* Rb3LaPm2Te6 (space group C2/m): r2SCAN+rVV10 formation energy -1.69 eV/atom
* Ag(HF2)F3 (space group P-1): r2SCAN+rVV10 formation energy -1.12 eV/atom
* orthorhombic TiPd4Au (space group Cmme, orthorhombic): r2SCAN formation energy -0.44 eV/atom
* C6H4PbS2 (space group P21/c): r2SCAN+rVV10 formation energy -0.03 eV/atom
* orthorhombic CaScHf2N4 (space group Imma, orthorhombic): r2SCAN formation energy -1.94 eV/atom
* anti-Th3P4-type Nd4Sb3: r2SCAN+rVV10 formation energy -1.27 eV/atom
* orthorhombic Sr2RhPdSn4 (space group Amm2, orthorhombic): r2SCAN formation energy -0.69 eV/atom
* orthorhombic MgCu5Al7 (space group Imm2, orthorhombic): r2SCAN formation energy -0.19 eV/atom
* tetragonal SrZrTiIr2 (space group I-4m2, tetragonal): r2SCAN formation energy -0.71 eV/atom
* triclinic C10H13NO3 (space group P-1, triclinic): r2SCAN+rVV10 formation energy -0.27 eV/atom
* MnPd3Ga2 (space group P2/m): r2SCAN formation energy -0.57 eV/atom
* hexagonal Ag6InBi (space group P-6m2, hexagonal): r2SCAN formation energy 0.03 eV/atom
* orthorhombic Mg14NbGa (space group Amm2, orthorhombic): r2SCAN formation energy 0.04 eV/atom
* orthorhombic K3Na2SnAs3 (space group Cmce, orthorhombic): r2SCAN+rVV10 formation energy -0.61 eV/atom
* rhombohedral Cs2SrZn3F12 (space group R-3m, rhombohedral): r2SCAN formation energy -2.72 eV/atom
* Ca2Pd6GeB (space group R-3m): r2SCAN formation energy -0.65 eV/atom